Na2CaP2O7 (space group P-1), neutral Na vacancy (4-fold site), 48-atom cell; DFT-HSE06; calculated max. energy gap near EF: 6.497 eV; calculated E_LUMO − E_HOMO: 0.059 eV; total magnetization of the cell: 1 μ_B; largest atomic spin magnetic moment: 0.161 μ_B